K4Ba5Pt4Zn4C12 (P-3m1), (0001) slab; r2SCAN+rVV10; work function Φ: 2.7 eV
K4Sc14Se21 (C2/m), (001) surface; DFT-LDA; work function Φ: 1.6 eV
HfZr2CN2 (Immm), (1 3 0) slab; r2SCAN meta-GGA; work function Φ: 2.4 eV